DFT results

With ωB97M-V//r²SCAN+rVV10, we obtain for the reaction Ru(chd)(CO)2* + H2 → Ru(chd)(CO)2(H2) (which leaves the surface) on amorphous HfO2 with 6.7 OH per nm², carrying the product of Ru(chd)(CO)3 → Ru(chd)(CO)2* + CO (1.19 nm² cell) (remark: not checked against measurements; one patch of a glass that a learned potential made) a reaction barrier from the adsorbed state of 0.55 eV, a transition-state energy relative to the separated reactants of 0.43 eV, an energy change of reaction from isolated reactants to adsorbed products of -0.08 eV, an E(separated products) − E(separated reactants) of 0.87 eV and a by-product desorption energy of 0.94 eV.